Calculated properties

* TaNbS₂Te₂ (P3m1, No. 156): rev-vdW-DF2 volume per atom 23 Å³/atom